crystal, space group, case, experiment, functional, remark, result
SnSc2O4, "Pnma, No. 62", -, -, r²SCAN+rVV10, -, average volume per atom 12.7 Å3/atom
WSnHfSe6, "P-31m, No. 162", -, -, r²SCAN+rVV10, -, ΔHf -0.69 eV atom⁻¹
PuCmFe4, "R-3m, No. 166", -, -, DFT (r2SCAN), -, shear modulus 22 GPa; Young's modulus (Y) 63 GPa
MgCd3S4, I-42m, (102) surface, -, DFT (r2SCAN), -, IP 6.37 eV
CaCu2B2O6, "I-42m, No. 121", -, -, r²SCAN+U, -, total magnetic moment per atom 0.00 μB/atom
Ti7MgO12, "C2/c, No. 15", "double counting: fixed, bands: r2scan, kelvin: 600", -, r²SCAN+DMFT at 600 K with a fixed double counting, -, magnetic-ion share of the DMFT DOS at the gap edge where that share is smaller (0 if gapless or if a wide band sets the gap) 0.00 %
Fe2MnO4, "Pm, No. 6", -, "Fe2MnO4 (spinel, Fd-3m): bulk modulus = 185 GPa", r²SCAN+U, -, bulk modulus B0 172 GPa
Fe6V11B2, "Cmmm, No. 65", -, -, DFT (r2SCAN), the magnetic order is undecided, total magnetic moment per atom 0.00 μB/atom
Mn4Ni3As4, P-43m, -, -, DFT (r2SCAN), -, ΔHf -0.43 eV atom⁻¹
Pt2CoMo, "Pmma, No. 51", -, -, DFT (r2SCAN), the magnetic order is undecided, total magnetic moment per atom 0.60 μB/atom
RhTaHf3, "I4mm, No. 107", -, -, DFT (r2SCAN), -, density ρ 14.16 g/cm^3; energy above the convex hull of competing phases 85 meV atom⁻¹; cohesive energy 6.80 eV atom⁻¹; N(EF) 1.26 per eV per atom
Hf6GaSb, Pm-3, -, -, DFT (r2SCAN), -, shear modulus 50.5 GPa; Young's modulus (Y) 133 GPa